Computed values

| Formula | System | Functional | Closest bonding distance of adsorbate O to surface Mo [angstrom] |
|---|---|---|---|
| BuOH adsorbed on bare Mo(110) | adsorbed as the whole molecule, 0.89 per square nanometre | vdW-DF2 | 2.34 |